| Crystal | Case | Method | Remark | Reaction energy before product desorption [eV] |
|---|---|---|---|---|
| bare TiN(100) | reaction SiC3H9* + Cl* → SiC2H6Cl* + CH3* at a full inhibitor layer of chlorotrimethylsilane (bound by SiMe3Cl → SiC3H9* + Cl*; 2.2 per nm²), 1.78 nm² cell | r2SCAN+rVV10 | this method missed its lab check on layers' densities and losses; the products may lie far above their lowest places | 0.56 |